Computed values

PBEsol gives Bi on the Sn site (4-fold site) in monoclinic C₅GeSi₄Sn₂ (Pm, #6) (1 in 4) a DOS within ~0.4 eV of E_F of 0.139 states/eV per atom.
rev-vdW-DF2 predicts that Pt3TeSSe4 (Cm) has a DOS within ~0.4 eV of E_F of 0.277 states/eV per atom.
PBE predicts that a neutral Si vacancy (site 1 of 6) in Si2CGe (Cm) (36-atom cell) has a DOS within ~0.4 eV of E_F of 0.142 states/eV per atom.
PBEsol gives a neutral Mo monovacancy in cubic perovskite BaMoO₃ (Pm3̄m, #221) (35-atom cell) a DOS within ~0.4 eV of E_F of 0.337 states/eV per atom.